First-principles data

[hybrid DFT (HSE06)] CuSnSbS4 in Imma: computed band gap = 0.00 eV
[hybrid DFT (HSE06)] sodium orthotitanate in P-1, #2: computed minimum direct band gap = 5.01 eV, computed SOC-corrected band gap = 4.95 eV
[DFT (r2SCAN)] Y3BS2 in Fddd, #70: boron electric field gradient (V_zz) = 0.06 ×10²¹ V/m², boron electric field gradient (EFG) asymmetry parameter = 0.71, unsigned quadrupole coupling constant (QCC) of B = 0.057 MHz, highest B NQR frequency = 0.031 MHz
[DFT (r2SCAN)] Pa2O5H2 in Cmmm, #65: H–H nearest-neighbor distance = 0.74 Å, Pa–O nearest-neighbor distance = 2.10 Å
[DFT (r2SCAN)] Ca3ZnAl3 in C2/m, #12: calcium 3d density of states at the Fermi energy per eV per calcium atom = 0.42, zinc 3d density of states at the Fermi energy per eV per zinc atom = 0.012, aluminum 3p density of states at the Fermi energy per eV per aluminum atom = 0.69
[DFT (r2SCAN)] La2AuAl in P21/m: Al 3p orbital occupancy per atom = 2.3, normalized first moment of the occupied Al 3p projected density of states about E_F = -1.76 eV
[DFT (r2SCAN)] Pd8AsTe2 in C2/m: reflectivity (450 nm) = 45 %, reflectivity (550 nm) = 50 %, reflectivity (633 nm) = 53 %, reflectivity (650 nm) = 55 %
[DFT (r2SCAN)] BaScHO2 in P3_221, #154: electron DOS mass m_de = 3.7 mₑ, conduction band effective density of states N_c at 300 K = 1.8e+20 per cm³, splitting between the lowest and second-lowest conduction bands = 0.02 eV, valence-band hole effective mass = 1.8 mₑ, valence-band density-of-states effective mass = 2.4 mₑ, valence band effective density of states N_v at 300 K = 9.6e+19 per cm³